Simulation summary

- Au [Fm-3m, No. 225], freestanding 3.06 nm thick membrane with (110) surface orientation, made, 21 atomic layers, 300 K, current along [1-10]: r²SCAN (remark: not checked against measurements) ballistic conductance per width (Fermi level shifted by -0.2 eV) 34.6 G₀/nm, ballistic conductance per width (Fermi level shifted by -0.1 eV) 35.4 G₀/nm, ballistic conductance per width (Fermi level shifted by +0.1 eV) 36.3 G₀/nm, ballistic conductance per width (Fermi level shifted by +0.2 eV) 36.3 G₀/nm